Crystal; Symmetry; Case; Theory; Result
HgCd3Te4; I-42m; (001) surface, ending in half a plane of Cd over 2 Te, from the bulk band edges; r²SCAN+rVV10; EA 4.44 eV
LaRhIn; P-62m; (11-21) surface, ending in half a plane of RhIn over 2 Rh and, on the other side, ending in half a plane of RhIn over La; r2SCAN; "average surface formation energy 1.04 J/m^2; directionally averaged mean tensile surface stress f 0.9 N/m"
ScMnAsO; P4/nmm; (102) face, MnO-terminated, with As beneath; r2SCAN; specific surface energy 0.73 J/m^2
zinc-blende AlAs; F-43m; C on As's site next to C on As's site; r2SCAN; lowest total energy found for defects 5.68 Å apart minus that of the nearest pair in the -2 charge state -0.31 eV